YRhZn$_{4}$ (space group No. 216), substitutional Sc on the Y site (Sc$_\text{Y}$), 1 in 4 by r2SCAN+D3(BJ)-ATM → substitutional energy -0.06 eV
Na2CrF4 (space group P21/c), (010) surface, 9.4 Å film by DFT (PBEsol) → theoretical E$_{gap}$ 1.16 eV